DFT-LDA gives Au substituting for Cu in Y2PdCuAl4 (space group Amm2) (1 in 4) a density of states within about 0.4 eV of the Fermi level of 0.353 states/eV per atom.
DFT (PBEsol) predicts that Nb substituting for V (next to 4 Pt and 10 V) in V7Pt (space group I4/mmm) (1 in 28) has a density of states within about 0.4 eV of the Fermi level of 0.891 states/eV per atom.